DFT results

- CaMgS<sub>2</sub> (#166): r²SCAN κ<sub>lat</sub> along the a axis at 300 K from the phonon Boltzmann equation in r2SCAN 8.93 W/m·K, lattice thermal cond. κ<sub>latt</sub> ∥ b (T = 300 K, r2SCAN, Boltzmann eq.) 8.93 W/m·K, lattice contribution to the c-axis thermal conductivity at 300 K from Boltzmann transport theory at the r2SCAN level 10.47 W/m·K, MFP below which phonons contribute 50% of κ<sub>lat</sub> at 300 K (r²SCAN, BTE) 15.0 nm, average LTC at 300 K excluding isotope scattering, from r2SCAN Boltzmann transport calculations 9.81 W/m·K, four-phonon contribution to the total scattering rate of heat-carrying phonons at 300 K (BTE, r2SCAN) 18.3 %
- Gd<sub>3</sub>SbO<sub>3</sub> (#12): r²SCAN (remark: without scattering by spins) κ<sub>lat</sub> along the a axis at 300 K from the phonon Boltzmann equation in r2SCAN 2.21 W/m·K, lattice thermal cond. κ<sub>latt</sub> ∥ b (T = 300 K, r2SCAN, Boltzmann eq.) 3.76 W/m·K, lattice contribution to the c-axis thermal conductivity at 300 K from Boltzmann transport theory at the r2SCAN level 2.06 W/m·K, average LTC at 300 K excluding isotope scattering, from r2SCAN Boltzmann transport calculations 2.66 W/m·K, highest principal lattice thermal conductivity (LTC) at 300 K from an r2SCAN phonon BTE calculation 3.76 W/m·K
- LuInO<sub>3</sub> (#185): r²SCAN κ<sub>lat</sub> along the a axis at 300 K from the phonon Boltzmann equation in r2SCAN 8.76 W/m·K, lattice thermal cond. κ<sub>latt</sub> ∥ b (T = 300 K, r2SCAN, Boltzmann eq.) 8.76 W/m·K, lattice contribution to the c-axis thermal conductivity at 300 K from Boltzmann transport theory at the r2SCAN level 10.71 W/m·K, MFP below which phonons contribute 50% of κ<sub>lat</sub> at 300 K (r²SCAN, BTE) 114.7 nm, average LTC at 300 K excluding isotope scattering, from r2SCAN Boltzmann transport calculations 9.48 W/m·K, four-phonon contribution to the total scattering rate of heat-carrying phonons at 300 K (BTE, r2SCAN) 4.0 %
- B1 strontium selenide: r2SCAN+rVV10 κ<sub>lat</sub> along the a axis at 300 K from the phonon Boltzmann equation in r2SCAN 17.67 W/m·K, lattice thermal cond. κ<sub>latt</sub> ∥ b (T = 300 K, r2SCAN, Boltzmann eq.) 17.67 W/m·K, lattice contribution to the c-axis thermal conductivity at 300 K from Boltzmann transport theory at the r2SCAN level 17.67 W/m·K, MFP below which phonons contribute 50% of κ<sub>lat</sub> at 300 K (r²SCAN, BTE) 45.4 nm, average LTC at 300 K excluding isotope scattering, from r2SCAN Boltzmann transport calculations 19.02 W/m·K, four-phonon contribution to the total scattering rate of heat-carrying phonons at 300 K (BTE, r2SCAN) 19.9 %